{"compound": "2H-SSeW", "system": "isolated sheet, 1 ML", "method": "DFT-LDA", "remark": "doubtful", "IP [eV]": 5.37}
{"compound": "beta-SnF2", "space_group": "P212121", "system": "(001) surface, 8.2 Å film", "method": "DFT (PBEsol)", "IP [eV]": 5.78}